DFT results

formula, symmetry, method, result
Ni4In3Ga2, C2/m, r2SCAN, 4s orbital population per Ga atom (occupied states) 1.2; EF-referenced center of mass of the occupied Ga 4s partial DOS -6.75 eV; 4p orbital population per Ga atom (occupied states) 2.3; EF-referenced center of mass of the occupied Ga 4p partial DOS -4.00 eV
BaCa2Mg, P4mm, r2SCAN, ε1 at 633 nm -6.9; imaginary dielectric function ε2(633 nm) 6.1
CdAs2, P4_12_12, r2SCAN+rVV10, ⟨V_Bader⟩(Cd) 24.7 Å³; ⟨V_Bader⟩(As) 28.2 Å³
KTaOBr4, C2, r2SCAN+rVV10, Bader partial charge averaged over K sites 0.84 e; Bader partial charge averaged over Ta sites 2.60 e; Bader partial charge averaged over O sites -1.17 e; Bader partial charge averaged over Br sites -0.57 e
Ca4MgAg, P4/mmm, r2SCAN, shortest Ca–Ag distance 3.21 Å; shortest Ca–Mg distance 3.43 Å
Ti3TaAl2C2, P3m1, r2SCAN, mean imaginary part of the interband dielectric function from 800 to 2500 nm 28
LaSc3Au2, Pmc2_1, r2SCAN, volume 23.6 Å³/atom
CrTaMoO6, C2/c, r2SCAN+U, 2p orbital population per O atom (occupied states) 4.9; VBM-referenced center of mass of the occupied O 2p partial DOS -4.15 eV
Sr2Ir3PdSb4, P-4m2, r2SCAN, CIE L* 71; a* coordinate in CIELAB color space 4; colour coordinate b* 6; chroma C* 7
TiCu2Zn, P4/mmm, r2SCAN, ⟨V_Bader⟩(Ti) 11.1 Å³; ⟨V_Bader⟩(Cu) 15.0 Å³; ⟨V_Bader⟩(Zn) 12.4 Å³
Dy2ZnS4, Pnma, r2SCAN, shortest Zn–S distance 2.28 Å; shortest Dy–S distance 2.71 Å
Sc6Bi3As2Te, C2/m, r2SCAN, 5p orbital population per Te atom (occupied states) 4.7; EF-referenced center of mass of the occupied Te 5p partial DOS -4.32 eV